We ran r2SCAN+D4 on monoclinic Sb2TeS6 (No. 12) and found that its magnetic moment is 0.0 μB/atom.
When monoclinic Ga11LuSi36C36N12 (No. 8) is calculated with DFT-r2SCAN, the magnetic moment is 0.0 μB/atom.
We ran DFT-HSE06 on trigonal CaGe4O9 (No. 150) and found that its magnetic moment is 0.0 μB/atom.
We ran r2SCAN+rVV10 on rhombohedral DyLiSe2 (No. 166) (remark: 4f moments left out) and found that its magnetic moment is 0.0 μB/atom.
When hexagonal Sm3La (No. 194) is calculated with DFT-r2SCAN (remark: 4f moments left out), the magnetic moment is 0.0 μB/atom.
We ran DFT-r2SCAN on monoclinic AuSbTe (No. 15) and found that its magnetic moment is 0.0 μB/atom.
We ran r2SCAN+U+rVV10 on rhombohedral MnLiI3 (No. 148) and found that its magnetic moment is 0.0 μB/atom.
We ran DFT-r2SCAN on tetragonal Tc2Nb3 (No. 123) and found that its magnetic moment is 0.0 μB/atom.
We ran DFT-PBEsol on hexagonal WC (P-6m2) and found that its magnetic moment is 0.0 μB/atom.
We ran DFT-HSE06 on orthorhombic V2GdO4 (No. 62) and found that its magnetic moment is 0.0 μB/atom.
We ran r2SCAN+rVV10 on 6R-CaSi2 (R-3m) and found that its magnetic moment is 0.0 μB/atom.
We ran r2SCAN+rVV10 on orthorhombic RhYO3 (No. 62) and found that its magnetic moment is 0.0 μB/atom.
When rhombohedral BiScB2O6 (No. 148) is calculated with r2SCAN+rVV10, the magnetic moment is 0.0 μB/atom.
When Pr7InNb8O32 (C2) is calculated with DFT-r2SCAN (remark: 4f moments left out), the magnetic moment is 0.0 μB/atom.
We ran r2SCAN+rVV10 on monoclinic NbFeTe2 (No. 14) (remark: the magnetic order is undecided) and found that its magnetic moment is 0.5 μB/atom.
When orthorhombic ZrBa2O4 (No. 55) is calculated with DFT-r2SCAN, the magnetic moment is 0.0 μB/atom.
We ran DFT-r2SCAN on trigonal langasite (La3Ga5SiO14) (No. 143) and found that its magnetic moment is 0.0 μB/atom.
When Cu2MgIn2S5 (C222) is calculated with DFT-r2SCAN, the magnetic moment is 0.0 μB/atom.
We ran DFT-r2SCAN on trigonal LaLi3As2 (No. 164) and found that its magnetic moment is 0.0 μB/atom.
When tetragonal CrGe2O6 (No. 136) is calculated with r2SCAN+U (remark: the magnetic order is undecided), the magnetic moment is 0.0 μB/atom.
We ran DFT-r2SCAN on TiRe (Pm-3m) and found that its magnetic moment is 0.0 μB/atom.
When monoclinic MoSn7Hg8Ag16Se32 (No. 8) is calculated with r2SCAN+rVV10 (remark: the magnetic order is undecided), the magnetic moment is 0.0 μB/atom.
We ran r2SCANh on rhombohedral ordered Mg0.9375Cd0.0625SnO3 (No. 146) and found that its magnetic moment is 0.0 μB/atom.
We ran r2SCAN+rVV10 on monoclinic Zn2Ba5 (No. 15) and found that its magnetic moment is 0.0 μB/atom.
When orthorhombic FeScSi (No. 62) is calculated with r2SCAN+rVV10, the magnetic moment is 0.0 μB/atom.
We ran DFT-r2SCAN on Pt15OsSe16 (Fmm2) and found that its magnetic moment is 0.0 μB/atom.
When rhombohedral ZrSc4O (No. 166) is calculated with DFT-r2SCAN, the magnetic moment is 0.0 μB/atom.
When cubic CuEuH3 (No. 221) is calculated with DFT-r2SCAN, the magnetic moment is 1.4 μB/atom.
We ran DFT-r2SCAN on orthorhombic Sn7InAg24 (No. 44) and found that its magnetic moment is 0.0 μB/atom.
When monoclinic copper diphosphide (CuP2) (No. 14) is calculated with DFT-r2SCAN, the magnetic moment is 0.0 μB/atom.
When orthorhombic Ru5MnSc6 (No. 71) is calculated with DFT-r2SCAN, the magnetic moment is 0.0 μB/atom.
We ran DFT-r2SCAN on cubic Th31Y (No. 221) and found that its magnetic moment is 0.0 μB/atom.